First-principles data

Compound & Space group & System & experimental value & Theory & Remark & Computed energy gap [eV] \\
\hline
thallium gallium phosphide Tl$_3$GaP$_4$ & Pm & - & - & HLE16 & - & 0.00 \\
Ta4CN3 & P2/m & - & - & r2SCAN+SOC & - & 0.00 \\
Cs$_2$Cd$_2$BrCl$_5$ & Cm & in the unit cell of Cs$_2$Pb$_2$BrCl$_5$ & - & evGW0@r2SCAN & - & 5.17 \\
Zn$_3$SeTe$_2$ & P6$_3$mc & - & - & GW (G0W0@r2SCAN) & - & 1.79 \\
mercury hafnium fluoride HgHfF$_6$ & Fm-3m & - & - & DD-r2SCANH & - & 9.02 \\
lead tin oxide Pb$_3$SnO & Pm-3m & in the unit cell of Ca$_3$SnO & - & DFT-HSE06 & - & 0.00 \\
NaMgLa$_2$ intermetallic & Pmm2 & - & - & DFT-HSE06 & - & 0.00 \\
cesium silver phosphide Cs$_3$Ag$_3$P$_2$ & R-3m & - & - & SCAN0 & - & 2.97 \\
AuPt$_2$Zn intermetallic & P4/mmm & - & - & MN12-SX & - & 0.00 \\
Ge2S2SeTe & P3m1 & - & - & rMS-RPBEl & - & 0.00 \\
ferroelectric LiNbO3 & R3c & - & optical gap = 3.79 eV & DFT-HSE06 & - & 5.04 \\
Zn$_7$Rh intermetallic & Fm-3m & - & - & HSE12s+SOC & - & 0.00 \\
TeO$_2$ & Fdd2 & - & TeO2 (α, P41212): optical gap = 3.75 eV & DFT-r2SCAN & doubtful: it relaxed to a cell whose proportions differ from the given one's by over 8% & 3.54 \\
InAl$_2$NAs$_2$ & Cm & under 4 GPa & - & DFT (LDA) & - & 0.00 \\
cesium potassium lithium phosphide Cs$_3$KLi$_2$P$_2$ & Pm & applied [001]–[010] shear of +1.12% & - & DFT-r2SCAN & - & 1.43 \\
ordered CdS$_{0.5}$Te$_{0.5}$ & R3m & - & - & DFT-HSE06 & - & 0.82 \\